Computed values

DFT (r2SCAN) predicts that AuZn2 in Cmcm, #63 has a formation energy per atom of -0.19 eV per atom.